{"compound": "Ta2Se", "space_group": "P4/nmm, tetragonal", "method": "optB88-vdW", "DOS within ~0.2 eV of E_F [states/eV per atom]": 0.678}
{"compound": "Sc3Pd2Cu", "space_group": "P4/mmm", "method": "PBEsol", "DOS within ~0.2 eV of E_F [states/eV per atom]": 0.677}
{"compound": "D019 WCo3", "space_group": "P63/mmc, hexagonal", "system": "(10-10) in-plane biaxial strain of +1.5%", "method": "r²SCAN", "DOS within ~0.2 eV of E_F [states/eV per atom]": 0.538, "spin polarization ratio near the Fermi energy [%]": 13.18, "largest on-site spin moment [μ_B]": 0.892, "E(ε) − E(0) [meV per atom]": 7.663, "mean in-plane normal stress in the tension-positive convention [GPa]": 7.291}
{"compound": "Sc2RuIn", "space_group": "P4/mmm", "method": "PBEsol", "DOS within ~0.2 eV of E_F [states/eV per atom]": 0.359, "avg. Fermi velocity v_F [10⁵ m/s]": 5.739, "isotropically averaged Drude plasma energy [eV]": 4.308, "bare in-plane plasma frequency ω_p,ab [eV]": 3.791, "Drude ħω_p (c-axis component) [eV]": 5.189, "ρ_0λ averaged over transport directions [10⁻¹⁶ Ω m²]": 16.68}
{"compound": "InAuNiSn", "space_group": "P3m1, trigonal", "system": "(11-20) in-plane biaxial strain of +1.5%", "method": "OFR2", "DOS within ~0.2 eV of E_F [states/eV per atom]": 0.525, "avg. Fermi velocity v_F [10⁵ m/s]": 7.285, "mean in-plane normal stress in the tension-positive convention [GPa]": 1.833}
{"compound": "Sr4ZnAu", "space_group": "P4/mmm", "method": "LDA", "DOS within ~0.2 eV of E_F [states/eV per atom]": 1.273}
{"compound": "PtAu4", "space_group": "I4/m, tetragonal", "system": "+1.5% biaxial strain parallel to (100), zero out-of-plane strain", "method": "r²SCAN", "DOS within ~0.2 eV of E_F [states/eV per atom]": 0.319, "E(ε) − E(0) [meV per atom]": 8.120, "mean in-plane normal stress in the tension-positive convention [GPa]": 4.865}
{"compound": "Mn2Fe2Ni", "space_group": "I4mm, tetragonal", "system": "uniaxial strain ε = +1% along [001]", "method": "PBEsol", "remark": "doubtful", "DOS within ~0.2 eV of E_F [states/eV per atom]": 1.047, "spin polarization ratio near the Fermi energy [%]": 25.66, "largest on-site spin moment [μ_B]": 2.312, "E(ε) − E(0) [meV per atom]": 0.748, "applied uniaxial stress (σ > 0 for tension) [GPa]": 2.279}
{"compound": "Nb2Cr3Mo", "space_group": "R-3m, rhombohedral", "system": "(0001) in-plane biaxial strain of -0.5%", "method": "rev-vdW-DF2", "DOS within ~0.2 eV of E_F [states/eV per atom]": 1.234}
{"compound": "PdGe2", "space_group": "Pnnm, orthorhombic", "method": "SG4", "DOS within ~0.2 eV of E_F [states/eV per atom]": 0.336}
{"compound": "Sc2HfN", "space_group": "Immm, orthorhombic", "system": "+2.4% biaxial strain parallel to (001), zero out-of-plane strain", "method": "HSE06", "DOS within ~0.2 eV of E_F [states/eV per atom]": 0.464, "avg. Fermi velocity v_F [10⁵ m/s]": 3.952, "E(ε) − E(0) [meV per atom]": 20.98, "mean in-plane normal stress in the tension-positive convention [GPa]": 7.239}
{"compound": "Sc2Pd2LiAu", "space_group": "Amm2, orthorhombic", "method": "r2SCAN+SOC", "DOS within ~0.2 eV of E_F [states/eV per atom]": 0.611}
{"compound": "Rh2CuPb", "space_group": "Fm-3m, cubic", "method": "PBEsol+SOC", "DOS within ~0.2 eV of E_F [states/eV per atom]": 0.406, "avg. Fermi velocity v_F [10⁵ m/s]": 4.923}
{"compound": "BaPdZn2In", "space_group": "Imm2, orthorhombic", "system": "P = 2 GPa", "method": "rev-vdW-DF2", "DOS within ~0.2 eV of E_F [states/eV per atom]": 0.551}
{"compound": "LaHfNi", "space_group": "P4/nmm, tetragonal", "method": "LDA (VWN)", "DOS within ~0.2 eV of E_F [states/eV per atom]": 0.899}
{"compound": "Ni4InGe3", "space_group": "Im-3m, cubic", "method": "mBEEF", "DOS within ~0.2 eV of E_F [states/eV per atom]": 0.442}
{"compound": "VRuF6", "space_group": "R-3", "method": "MS-B86bl", "DOS within ~0.2 eV of E_F [states/eV per atom]": 0.177, "spin polarization ratio near the Fermi energy [%]": 100, "largest on-site spin moment [μ_B]": 1.828}
{"compound": "GaSb", "space_group": "R-3m, rhombohedral", "system": "uniaxial strain ε = +2% along [0001]", "method": "AM05", "DOS within ~0.2 eV of E_F [states/eV per atom]": 0.054, "E(ε) − E(0) [meV per atom]": 3.019, "applied uniaxial stress (σ > 0 for tension) [GPa]": 1.772}
{"compound": "Sc2TiC2", "space_group": "C2/c, monoclinic", "method": "r2SCAN+SOC", "DOS within ~0.2 eV of E_F [states/eV per atom]": 0.470}
{"compound": "TiPdCuIn", "space_group": "F-43m, cubic", "method": "HISS+SOC", "DOS within ~0.2 eV of E_F [states/eV per atom]": 0.337, "avg. Fermi velocity v_F [10⁵ m/s]": 4.677}
{"compound": "Ir3Li", "space_group": "P4/mmm, tetragonal", "method": "MN12-SX", "remark": "doubtful", "DOS within ~0.2 eV of E_F [states/eV per atom]": 0.519}
{"compound": "LaTaSi", "space_group": "P4/nmm", "method": "optB86b-vdW", "remark": "doubtful", "DOS within ~0.2 eV of E_F [states/eV per atom]": 0.666}
{"compound": "V4InGeN2", "space_group": "P-6m2, hexagonal", "method": "r²SCAN", "DOS within ~0.2 eV of E_F [states/eV per atom]": 0.790}
{"compound": "Ba2CuNiGe6", "space_group": "Amm2, orthorhombic", "system": "cell parameters taken from Ba2CuAgGe6", "method": "PBEsol", "DOS within ~0.2 eV of E_F [states/eV per atom]": 0.343}